{"formula": "SnSi6C2Ge5", "sg": "R3m, #160", "xc": "PBEsol", "DOS within ~0.4 eV of E_F [states/eV per atom]": 0.091}
{"formula": "orpiment (As2S3)", "sg": "P21/c", "case": "-2.4% uniaxial strain along [001]", "xc": "MACE-MPA-0+D3(BJ) (machine-learned potential)", "strain-induced change in total energy [meV per atom]": 3.458, "uniaxial stress (tension positive) [GPa]": -2.018}
{"formula": "SnPbK2GeS4", "sg": "Cm, #8", "xc": "LDA", "remark": "doubtful: it includes the strain energy of another functional's geometry", "heat of formation [eV per atom]": -0.89}
{"formula": "AlInRh2Fe2Ti2", "sg": "P-4m2, #115", "xc": "PET-OMat-S (machine-learned potential)", "C44 [GPa]": 99.49, "polycrystalline Poisson's ratio ν (Hill average)": 0.273, "longitudinal wave speed c_L in a polycrystal [km s⁻¹]": 6.084, "polycrystalline transverse sound velocity [km s⁻¹]": 3.398, "θ_D from elastic constants [K]": 466.3}
{"formula": "FeCr3Mo2", "sg": "R-3m, #166", "xc": "PBEsol", "mean atomic volume [A^3/atom]": 12.4}
{"formula": "TaNb2Si2", "sg": "P4/mbm", "case": "+1.6% biaxial strain in the (110) plane, other dimensions held", "xc": "r2SCAN", "DOS within ~0.2 eV of E_F [states/eV per atom]": 0.568, "strain-induced change in total energy [meV per atom]": 11.35, "average of the two in-plane principal stresses (tension taken as positive) [GPa]": 7.240}
{"formula": "stillwellite-type PbBPO5", "case": "+2.4% isotropic strain within the (10-10) plane", "xc": "r2SCAN", "photon energy at which the absorption coefficient reaches 10 μm⁻¹ [eV]": 5.383, "reflectance at 589 nm [%]": 9.294, "RI at 589 nm": 1.877, "extinction coefficient κ (λ = 589 nm)": 0.000, "RI at 193 nm": 2.445, "extinction coefficient κ (λ = 193 nm)": 0.473}
{"formula": "Li2Ba2AsBi", "sg": "P-6m2, #187", "xc": "PET-OMat-S (machine-learned potential)", "remark": "without LO-TO splitting", "maximum zone-center phonon frequency (no LO-TO splitting) [cm^-1]": 348}